At the DFT (r2SCAN) level, Sc8RhGa3 (space group P63mc, hexagonal) shows an imaginary part of the interband dielectric function at 3 eV of 13 and an imaginary part of the interband dielectric function at 5 eV of 7.7. At the DFT (r2SCAN) level, Sr2GaSn (space group Amm2, orthorhombic) shows a free-carrier plasma frequency of 2.17 eV, a Fermi-surface rms average of vF of 4.29 ×10⁵ m/s, a ρ0λ product of 46.1 ×10⁻¹⁶ Ω m², a ħω_p,min of 0.94 eV, a largest intraband plasma frequency of 3.33 eV and a best-axis ρλ of 19.9 ×10⁻¹⁶ Ω m². According to DFT (r2SCAN), TiRhIn (space group P-62m, hexagonal) has a dNN(Rh–In) of 2.67 Å and a dNN(Ti–Rh) of 2.82 Å. At the r2SCAN+SOC level, Na5AgF6 (space group C2/m, monoclinic) shows a spin-splitting energy ΔE (VB) of 0.00 meV, a k-linear spin-splitting coefficient of the valence band of 0.00 eV Å, a magnitude of the conduction-band spin splitting of 0.00 meV and a SOC-induced spin-splitting parameter α (conduction band) of 0.00 eV Å. According to r2SCAN+U shifted to the HSE06 gap, Fe2Si2O7 (space group P21/c, monoclinic) has an absorption threshold for vertical transitions at α = 1 μm⁻¹ of 4.31 eV, a calculated blueshift of the absorption onset from the bandgap of 0.08 eV, an absorption threshold for vertical transitions at α = 10 μm⁻¹ of 4.54 eV, an α_direct at λ = 589 nm of 0.00 per μm and a maximum theoretical PV efficiency for a 0.5-micrometer-thick absorber (direct absorption only) of 0.0 %. According to r2SCAN+rVV10, Fr2TlGaCl6 (space group Fm-3m, cubic) has a Cl 3p orbital occupancy per atom of 5.5 and a Cl 3p-band center vs. VBM (occupied states) of -2.00 eV. According to DFT (r2SCAN), Zr3Ti3Ge2Si (space group P-62m, hexagonal) has a worst-axis ρ0λ of 43.5 ×10⁻¹⁶ Ω m². At the DFT (r2SCAN) level, Cr2Pd9In (space group P4/mmm) shows an elastic shear modulus of 54.1 GPa, a Young's modulus of elasticity of 146 GPa, a Poisson's ratio σ of 0.35, a density of 10.7 g/cm³, a bulk modulus −V(∂P/∂V) of 166 GPa and a universal anisotropic index of 1.5. According to DFT (r2SCAN), Np(SO4)2 (space group C2/m) has an electron effective mass me* along the c direction of 3.5 m_e. At the r2SCAN+rVV10 level, PtIrTe6 (space group R-3, rhombohedral) shows an elastic stiffness constant C15 of -0.3 GPa. At the DFT (r2SCAN) level, La3Y5S8 (space group R-3m, rhombohedral) shows a formation energy from the elements of -2.32 eV/atom. According to DFT (r2SCAN), BaAs2O6 (space group C2/c) has an electron effective mass me* along the b direction of 0.47 m_e, an electron effective mass in a direction tilted 3 degrees from the c axis of 0.48 m_e and a me* (3° from a*) of 0.70 m_e. According to DFT (r2SCAN), CePm2PN5 (space group I4/mcm, tetragonal) has an E(VB) − E(VB−1) of 0.03 eV. At the r2SCAN+rVV10 level, In2Ta3Se6 (space group P-6m2, hexagonal) shows a Fermi-level density of states of 0.29 per eV per atom. At the DFT (r2SCAN) level, Zr3NiPd3As4 (space group Pm, monoclinic) shows an As 4s orbital occupancy per atom of 1.6, a DOS-weighted average of E − EF over occupied As 4s states of -12.07 eV, an As 4p orbital occupancy per atom of 3.7 and a DOS-weighted average of E − EF over occupied As 4p states of -4.14 eV. According to r2SCAN+rVV10, C30H20Cu4N2O16 (space group P-1) has an electron DOS effective mass of 18 m_e, an effective density of states in the conduction band at room temperature of 1.9e+21 cm⁻³, an E(next same-spin CB) − E(lowest CB) of 0.01 eV, a m*_DOS,h of 9.5 m_e, a NV (300 K) of 7.3e+20 cm⁻³ and a splitting between the top valence band and the next same-spin band of 0.00 eV. At the r2SCAN+U level, Cu4ZnW5O20 (space group P1) shows a dNN(W–O) of 1.77 Å, a dNN(Cu–O) of 1.94 Å and a dNN(Zn–O) of 2.01 Å. According to r2SCAN+U+rVV10, CsNiIrBr6 (space group P312, trigonal) has an average Cs Bader charge of 0.87 e, an average Ni Bader charge of 1.01 e, an average Ir Bader charge of 0.71 e and an average Br Bader charge of -0.43 e. At the DFT (r2SCAN) level, TiMoAs4 (space group Cm, monoclinic) shows a mean Ti Bader volume of 9.9 Å³, a mean Mo Bader volume of 14.3 Å³ and a mean As Bader volume of 19.9 Å³. According to DFT (r2SCAN), Fe3Ga (space group I4/mmm) has a Fe 3d orbital occupancy per atom of 6.8, a DOS-weighted average of E − EF over occupied Fe 3d states of -2.62 eV, a Ga 4s orbital occupancy per atom of 1.3, a DOS-weighted average of E − EF over occupied Ga 4s states of -7.76 eV, a Ga 4p orbital occupancy per atom of 2.8 and a DOS-weighted average of E − EF over occupied Ga 4p states of -3.90 eV. According to r2SCAN+rVV10, C22H16Ag4N14O12 (space group P-1, triclinic) has an average Ag Bader charge of 0.61 e, an average C Bader charge of 1.17 e, an average O Bader charge of -1.24 e, an average N Bader charge of -1.32 e and an average H Bader charge of 0.32 e. At the r2SCAN+rVV10 level, Hg2Cr2TiS6 (space group C2/m, monoclinic) shows a formation energy from the elements of -0.84 eV/atom. At the DFT (r2SCAN) level, Li3ScF6 (space group P-3c1) shows a Sc 3d orbital occupancy per atom of 1.0, a Sc 3d-band center vs. VBM (occupied states) of -1.89 eV, a F 2p orbital occupancy per atom of 5.7 and a F 2p-band center vs. VBM (occupied states) of -1.14 eV. At the r2SCAN shifted to the HSE06 gap level, NiSi64 (space group R-3m, rhombohedral) shows a real part of the refractive index at 589 nm with the electric field perpendicular to c of 3.94 and a n (E ∥ c, λ = 589 nm) of 3.88. At the r2SCAN+U+rVV10 level, Na2InVCl6 (space group P1) shows an absolute value of the nuclear quadrupole coupling constant of vanadium of 8.75 MHz and a maximum vanadium nuclear quadrupole resonance (NQR) frequency of 1.85 MHz. At the DFT (r2SCAN) level, MnCoSb (space group Fm-3m, cubic) shows a N(EF) with SOC of 0.33 per eV per atom. At the r2SCAN+rVV10 level, AuMo6Se6 (space group C2/m) shows a perceptual lightness L* of 71, an a* of 0.00, a CIELAB b* of -2 and a CIELAB chroma C* of 3. At the DFT (r2SCAN) level, α-copper niobate shows a mean Cu Bader volume of 9.1 Å³, a mean Nb Bader volume of 9.3 Å³ and a mean O Bader volume of 12.5 Å³. At the r2SCAN+rVV10 level, La3CoBi (space group Pm-3m, cubic) shows an imaginary part of the interband dielectric function at 3 eV of 16 and an imaginary part of the interband dielectric function at 5 eV of 8.0. At the DFT (r2SCAN) level, V2Rh5Ga (space group Pbam, orthorhombic) shows a V 3d contribution to N(EF) in states per eV per V atom of 1.60, a Rh 4d contribution to N(EF) in states per eV per Rh atom of 0.58, a Ga 4s contribution to N(EF) in states per eV per Ga atom of 0.020 and a Ga 4p contribution to N(EF) in states per eV per Ga atom of 0.10. At the DFT (r2SCAN) level, Pt3Ga2Sb (space group Cmcm, orthorhombic) shows a formation energy from the elements of -0.61 eV/atom. According to hybrid DFT (HSE06), RbYbCoO3 (space group Cmcm, orthorhombic) has a calculated smallest valence-to-conduction band separation at the same k-point of 3.59 eV.